Computed values

HSE06 ΔSCF on r2SCAN geometries gives a Zn atom (neighbours O at 1.93, 2.00 and 2.01 Å; H at 1.64 Å; nearest metal Zn at 2.93 Å; 1.64 Å from the defect) at an O vacancy holding one H (charge +1; as H on metal; the missing O was bonded to 4 Zn; nearest metals Zn at 1.8 Å, Zn at 2.1 Å, Zn at 2.7 Å, Zn at 2.8 Å and Ga at 3.5 Å) in amorphous In-Ga-Zn oxide (In:Ga:Zn = 1:3:6) (remark: not checked against measurements; a learned potential made the glass; without the cell's charged background, about 0.2 eV higher per unit of positive charge) a Zn 2p binding energy relative to the average for zinc in the defect-free film of 0.24 eV.
HSE06 ΔSCF on r2SCAN geometries predicts that a Zn atom (neighbours O at 1.94, 2.00 and 2.09 Å; H at 1.53 Å; nearest metal Ga at 3.02 Å; 1.53 Å from the defect) at an O vacancy holding two H (charge 0; as two H on metals; the missing O was bonded to 1 In, 1 Ga and 1 Zn; nearest metals Ga at 1.8 Å, Zn at 1.9 Å, In at 2.2 Å, Ga at 3.2 Å and Ga at 3.5 Å) in amorphous mixed oxide of indium, gallium and zinc in the atomic proportions 3:2:1 (remark: not checked against measurements; a learned potential made the glass) has a Zn 2p binding energy relative to the average for zinc in the defect-free film of 0.11 eV.
r2SCAN ΔSCF gives a Zn atom (neighbours O at 1.96, 2.08 and 2.12 Å; H at 1.62 Å; nearest metal Zn at 2.88 Å; 1.62 Å from the defect) at an O vacancy with one H 4.0 Å away (charge -1; as H on metal; the missing O was bonded to 1 In, 1 Ga and 1 Zn; the metals nearest to the vacant site are Ga at 1.4 Å, In at 1.7 Å, Zn at 2.2 Å, Zn at 3.3 Å and In at 3.5 Å) in amorphous InGaZnO4 (remark: not checked against measurements; a learned potential made the glass; metals trap two of the electrons, and in HSE06 such forms are almost never as stable as charge +1; without the cell's charged background, about 0.2 eV higher per unit of positive charge) a Zn 2p binding energy relative to the average for zinc in the defect-free film of 0.04 eV.
HSE06 ΔSCF on r2SCAN geometries gives a Zn atom (with a share of the trapped electrons; neighbours O at 2.00, 2.08 and 2.18 Å; nearest metal Zn at 2.53 Å; 1.83 Å from the defect) at an O vacancy holding one H (charge -1; as H on metal; the missing O was bonded to 4 Zn; nearest metals Zn at 1.7 Å, Zn at 1.8 Å, Zn at 1.9 Å, Zn at 2.1 Å and Zn at 3.2 Å) in non-crystalline In-Zn oxide of metal composition In:Zn = 1:5 (remark: not checked against measurements; a learned potential made the glass; it may ionize in a larger cell; metals trap two of the electrons, and in HSE06 such forms are almost never as stable as charge +1; without the cell's charged background, about 0.2 eV higher per unit of positive charge) a Zn 2p binding energy relative to the average for zinc in the defect-free film of -0.44 eV.